La₄CuO₇ [C2/m] was studied in DFT (r2SCAN), where its La 5d orbital occupancy per atom equals 1.2, its band center ε_5d − E_VBM of occupied La states equals -2.93 eV, its La 4f orbital occupancy per atom equals 0.2, its band center ε_4f − E_VBM of occupied La states equals -2.02 eV, its Cu 3d orbital occupancy per atom equals 9.3 and its band center ε_3d − E_VBM of occupied Cu states equals -2.81 eV.

Within DFT (r2SCAN), BaSrCaMgSi₂O₈ [P3m1] is found to have a splitting of the top two valence bands of 0.05 eV.